Computed values

ordered In0.375Ga0.625P (P3m1) / PET-OMat-S (machine-learned potential) / formation energy: -0.31 eV/atom
YNaS2 (P2/m) / LDA / formation energy: -1.93 eV/atom
BaSr2SnN (P4/mmm) / LDA / formation energy: -0.78 eV/atom
Pd5SnGe (P4/mmm) / vdW-DF3-opt2 (remark: doubtful: it includes the strain energy of another functional's geometry) / formation energy: -0.51 eV/atom
TlVOBr3Cl (P1) / r2SCAN+rVV10 / formation energy: -1.45 eV/atom
BaAlF6 (Fm-3m) / TPSS / formation energy: -3.20 eV/atom
Ba2MgSb2 (P-3m1) / HSE06 (remark: doubtful: it includes the strain energy of another functional's geometry) / formation energy: -0.78 eV/atom
AlZr3Ti2 (P4/mmm) / LDA / formation energy: -0.10 eV/atom